r2SCAN+rVV10 predicts that a top In atom (originally bonded to 3 O and 3 F) carrying 3 C2H5 (the surface has 3 F fewer) on In$_2$O$_3$(111) (bixbyite, Ia-3, fluorinated surface, 3.4 F/nm²) (1.78 nm² supercell) (remark: a state may be metastable) has a Bader net atomic charge (NAC) of In of 1.29 e, a total ligand charge from Bader analysis of -1.21 e, a displacement of the In atom toward the vacuum of 2.88 Å, a shortest bond length between the In atom and the surface of 2.26 Å and a number of bonds still linking the In atom to the surface of 1.
r2SCAN+rVV10 gives a neutral In atom on Ga's site in GaN(0001):H (0.75 ML H coverage, 1.05 nm² surface cell) a Bader charge of the In atom (in the top atomic layer (a covered site)) of 1.41 e, a Bader charge of the In atom (in the top atomic layer (a threefold site)) of 1.53 e, a Bader charge of the In atom (in the third atomic layer) of 1.58 e and a Bader charge of the In atom (in the fifth atomic layer) of 1.58 e.